Simulation summary

With r2SCAN on r2SCAN+rVV10 geometries, we obtain for a C atom (in C6H18N3Zr; bonded to 3 H and N; one of 6 alike) of the adsorbed product of the step Si-H* + Zr(NMe2)4 → Si-Zr(NMe2)3* + HNMe2 on Si(100)-(2×1):H with H–Si–Si–H dimers (coverage 0.85 per nm²) (remark: the product may have lower forms) an atoms-in-molecules (AIM) charge on C in the ground state of 0.40 e, a final-state partial charge on C from Bader analysis, including the charge of the core hole of -0.74 e, a ΔN_Bader of the adsorbate (core-hole state minus ground state, overestimates charge transfer) of 0.17 and a spread of the C 1s initial-state shifts across like atoms (highest minus lowest) of 0.23 eV.
Calculations on a C atom (bonded to 2 H and C; one of 2 alike) of gaseous 2,3-dimethyl-1,3-butadiene (dmbd) (isolated molecule) with r2SCAN on r2SCAN+rVV10 geometries yield an atoms-in-molecules (AIM) charge on C in the ground state of -0.12 e and a final-state partial charge on C from Bader analysis, including the charge of the core hole of -1.23 e.
With r2SCAN on r2SCAN+rVV10 geometries, we obtain for a C atom (bonded to H and 2 C) of gaseous 2,4-dimethyl-1,3-pentadiene (Hdmpd) (isolated molecule) an atoms-in-molecules (AIM) charge on C in the ground state of -0.07 e and a final-state partial charge on C from Bader analysis, including the charge of the core hole of -1.22 e.
With r2SCAN on r2SCAN+rVV10 geometries, we obtain for a C atom (in C7H20NSi, which has no bond to the surface; bonded to 3 H and C; one of 2 alike) of reacted SiMe3(NEt2) (turned into C7H20NSi (with H from the slab, with no bond to the surface)) on 1 ML H(fcc)/Ru(0001) (coverage 0.99 per nm²) (remark: other products may be lower) an atoms-in-molecules (AIM) charge on C in the ground state of 0.01 e and a spread of the C 1s initial-state shifts across like atoms (highest minus lowest) of 0.30 eV.
Calculations on a C atom (bonded to 2 H, N and C) of intact adsorbed AlH3(NEtMe2) on α-cristobalite SiO2(101) surface with 4.9 single silanol groups per nm² (coverage 0.61 per nm²) with r2SCAN on r2SCAN+rVV10 geometries yield an atoms-in-molecules (AIM) charge on C in the ground state of 0.33 e, a final-state partial charge on C from Bader analysis, including the charge of the core hole of -0.77 e and a ΔN_Bader of the adsorbate (core-hole state minus ground state, overestimates charge transfer) of 0.06.
With r2SCAN on r2SCAN+rVV10 geometries, we obtain for a C atom (in C2H5S; bonded to 2 H, C and S) of the adsorbed product of the step OH* + EtSH → SEt* + H2O on (0001)-oriented α-Al2O3 with its surface hydroxylated to 15.3 bridging OH per nm² (coverage 0.73 per nm²) (remark: the product may have lower forms) an atoms-in-molecules (AIM) charge on C in the ground state of -0.08 e, a final-state partial charge on C from Bader analysis, including the charge of the core hole of -1.07 e and a ΔN_Bader of the adsorbate (core-hole state minus ground state, overestimates charge transfer) of 0.15.
Calculations on a C atom (bonded to H, N and 2 C; one of 2 alike) of intact adsorbed SiH3(NiPr2) on hydroxylated monoclinic HfO2(-111), with 2.3 terminal OH and 2.3 bridging OH per nm² (coverage 0.76 per nm²) with r2SCAN on r2SCAN+rVV10 geometries yield an atoms-in-molecules (AIM) charge on C in the ground state of 0.38 e, a final-state partial charge on C from Bader analysis, including the charge of the core hole of -0.71 e and a ΔN_Bader of the adsorbate (core-hole state minus ground state, overestimates charge transfer) of 0.14.
With r2SCAN on r2SCAN+rVV10 geometries, we obtain for a C atom (in C4F5; bonded to 2 F and C, and to Si of the surface) of reacted hexafluorobutadiene (split into C4F5 (on Ni and Si) and F (on Si)) on pristine NiSi(010) in the Pnma setting with b as the smallest lattice parameter (coverage 0.89 per nm²) (remark: the thin slab distorts; the surface is metastable, as it has a lower form; other products may be lower) an atoms-in-molecules (AIM) charge on C in the ground state of 0.55 e, a final-state partial charge on C from Bader analysis, including the charge of the core hole of 0.00 e and a ΔN_Bader of the adsorbate (core-hole state minus ground state, overestimates charge transfer) of 0.61.
Calculations on a C atom (bonded to 3 H and N; one of 6 alike) of gaseous tris(dimethylamido)bismuth (Bi(NMe2)3) (isolated molecule) with r2SCAN on r2SCAN+rVV10 geometries yield an atoms-in-molecules (AIM) charge on C in the ground state of 0.51 e, a final-state partial charge on C from Bader analysis, including the charge of the core hole of -0.74 e and a spread of the C 1s initial-state shifts across like atoms (highest minus lowest) of 0.27 eV.
With r2SCAN on r2SCAN+rVV10 geometries, we obtain for a C atom (bonded to 2 H, C and Zn, and to Ru of the surface; one of 2 alike) of intact adsorbed ZnEt2 on pristine RuAl (110) facet (coverage 1.00 per nm²) (remark: at best metastable, as a reacted form is lower) an atoms-in-molecules (AIM) charge on C in the ground state of -0.35 e, a final-state partial charge on C from Bader analysis, including the charge of the core hole of -1.13 e and a ΔN_Bader of the adsorbate (core-hole state minus ground state, overestimates charge transfer) of 0.62.
With r2SCAN on r2SCAN+rVV10 geometries, we obtain for a C atom (in C8H27MoN4; bonded to 3 H and N; one of 8 alike) of reacted Mo(NMe2)4 (turned into C8H27MoN4 (with H3 from the slab, on O)) on fully oxygen-covered TiN(111), with the O adatoms extending the N sublattice and a third of them carrying H (coverage 1.08 per nm²) (remark: an idealized termination; other products may be lower) an atoms-in-molecules (AIM) charge on C in the ground state of 0.30 e and a spread of the C 1s initial-state shifts across like atoms (highest minus lowest) of 0.47 eV.
With r2SCAN on r2SCAN+rVV10 geometries, we obtain for a C atom (in C4CrO4; bonded to O and Cr, and to Ir of the surface) of reacted Cr(CO)6 (split into C4CrO4 (on Ir) and 2 × CO (on Ir)) on adsorbate-free Ir(111) (coverage 0.98 per nm²) (remark: other products may be lower) an atoms-in-molecules (AIM) charge on C in the ground state of 0.80 e, a final-state partial charge on C from Bader analysis, including the charge of the core hole of 0.13 e and a ΔN_Bader of the adsorbate (core-hole state minus ground state, overestimates charge transfer) of 1.02.